According to LAK on r²SCAN geometries, an O atom (bonded to 1 Ga and 3 Zn; 2.69 Å from the defect) at an O vacancy holding two H (charge 0; as two H on metals; the missing O was bonded to 2 In and 1 Zn; nearest metals In at 2.0 Å, In at 2.1 Å, Zn at 2.2 Å, Ga at 2.9 Å and Zn at 3.3 Å) in amorphous phase of InGaZnO4 (3 K/ps quench) (remark: such values missed their lab check; a learned potential made the glass) has a ¹⁷O quadrupole coupling constant (C_Q) of 2.55 MHz.
At the r2SCAN meta-GGA level, an O atom (bonded to 1 In, 1 Ga and 1 Zn at 1.83 to 2.08 Å) in amorphous In-Ga-Zn oxide (In:Ga:Zn = 1:3:2) (defect-free, quenched sample 7) (remark: such values missed their lab check; a learned potential made the glass) shows a ¹⁷O quadrupole coupling constant (C_Q) of 4.98 MHz and an asymmetry parameter of the nuclear quadrupole interaction of 0.46.
According to r2SCAN meta-GGA, an O atom (bonded to 1 In, 1 Ga and 1 Zn; 2.43 Å from the defect) at an O vacancy holding one H (charge +1; as H on metal; the missing O was bonded to 2 In and 1 Zn; nearest metals In at 1.9 Å, Zn at 2.3 Å, In at 2.6 Å, Ga at 2.9 Å and Ga at 3.3 Å) in In-Ga-Zn oxide (amorphous, 3:2:1 metal atomic ratio) (remark: such values missed their lab check; a learned potential made the glass; includes a lasting rearrangement of the glass) has a ¹⁷O quadrupole coupling constant (C_Q) of 5.67 MHz and an asymmetry parameter of the nuclear quadrupole interaction of 0.22.
At the r2SCAN meta-GGA level, an O atom (bonded to 3 In and 1 Zn at 2.16 to 2.32 Å) in In-Ga-Zn oxide (amorphous, 4:2:3 metal atomic ratio) (defect-free, quenched sample 5) (remark: such values missed their lab check; a learned potential made the glass) shows a ¹⁷O quadrupole coupling constant (C_Q) of 3.71 MHz and an asymmetry parameter of the nuclear quadrupole interaction of 0.67.